DFT results

Crystal	Symmetry	Theory	Result	measured
CaSi (calcium monosilicide)	F-43m	DFT-PBE	ρ$_{calc}$ 1.436 g/cm3; average distance from each atom to its closest neighbor 2.947 Å; unit cell dimension a 6.807 Å; minimum pair distance r$_{min}$ around Ca sites 2.947 Å	CaSi (phase not stated): density 2.39 g/cm³ (orthorhombic)
Pt2Ru2GeSi3	Pm	DFT-PBE	ρ$_{calc}$ 10.54 g/cm3; average distance from each atom to its closest neighbor 2.440 Å; unit cell dimension a 5.713 Å; unit-cell edge length b 3.209 Å; c-axis lattice parameter 6.440 Å; cell angle beta (conventional cell) 90.21 degrees	-
YPdAlO$_4$	I4mm	DFT-PBE	ρ$_{calc}$ 5.311 g/cm3; average distance from each atom to its closest neighbor 2.013 Å; unit cell dimension a 3.857 Å; c-axis lattice parameter 12.03 Å; average of the 4 shortest interatomic distances from the Al site 1.941 Å	-
K$_2$CrAgBr$_6$	Fm-3m	DFT-PBEsol	ρ$_{calc}$ 4.167 g/cm3; average distance from each atom to its closest neighbor 2.759 Å; unit cell dimension a 10.46 Å; average of the 6 shortest interatomic distances from the Cr site 2.494 Å	-
FeIrNi$_2$	P-3m1	DFT-PBE	ρ$_{calc}$ 12.27 g/cm3; average distance from each atom to its closest neighbor 2.538 Å; unit cell dimension a 2.624 Å; c-axis lattice parameter 8.293 Å; average of the 12 shortest interatomic distances from the Ir site 2.626 Å	-
HfZr$_3$Se$_8$	Pmmm	DFT-PBE	ρ$_{calc}$ 6.347 g/cm3; average distance from each atom to its closest neighbor 2.789 Å; unit cell dimension a 4.938 Å; unit-cell edge length b 6.653 Å; c-axis lattice parameter 8.631 Å; average of the 4 shortest interatomic distances from the Se site 2.855 Å	-
PbSi$_6$C	P1	DFT-PBEsol	ρ$_{calc}$ 4.327 g/cm3; average distance from each atom to its closest neighbor 2.164 Å; unit cell dimension a 3.630 Å; unit-cell edge length b 6.403 Å; c-axis lattice parameter 6.758 Å; average of the 4 shortest interatomic distances from the Pb site 2.682 Å	-
TiTaWCo9	P4mm	DFT-PBEsol	ρ$_{calc}$ 11.64 g/cm3; average distance from each atom to its closest neighbor 2.488 Å; unit cell dimension a 3.555 Å; c-axis lattice parameter 10.65 Å; average of the 12 shortest interatomic distances from the W site 2.498 Å	-
Sr$_2$TiSnO$_6$	Pmm2	DFT-PBE	ρ$_{calc}$ 5.517 g/cm3; average distance from each atom to its closest neighbor 2.109 Å; unit cell dimension a 4.032 Å; unit-cell edge length b 8.014 Å; c-axis lattice parameter 4.079 Å; average of the 12 shortest interatomic distances from the Sr site 2.859 Å	-
InAl$_3$N$_4$	Cm	DFT-r2SCAN	ρ$_{calc}$ 4.501 g/cm3; average distance from each atom to its closest neighbor 1.917 Å; unit cell dimension a 11.77 Å; unit-cell edge length b 3.202 Å; c-axis lattice parameter 5.574 Å; cell angle beta (conventional cell) 117.8 degrees	-
NaBr (sodium bromide)	F-43m	DFT-PBEsol	ρ$_{calc}$ 2.464 g/cm3; average distance from each atom to its closest neighbor 2.824 Å; unit cell dimension a 6.522 Å; minimum pair distance r$_{min}$ around Na sites 2.824 Å	NaBr (rock salt, Fm-3m): density 3.203 g/cm³ (298 K, X-ray density)
MoWO$_5$	Amm2	DFT-PBE	ρ$_{calc}$ 6.338 g/cm3; average distance from each atom to its closest neighbor 1.913 Å; unit cell dimension a 3.808 Å; unit-cell edge length b 3.886 Å; c-axis lattice parameter 12.74 Å; average of the 6 shortest interatomic distances from the Mo site 1.990 Å	-